We ran r²SCAN on NaBaW2O6 (space group P4/mmm) and found that its atomic volume is 12.5 Å3/atom.

We ran r2SCAN+U on Fe3VO6 (space group R32) and found that its atomic volume is 10.2 Å3/atom.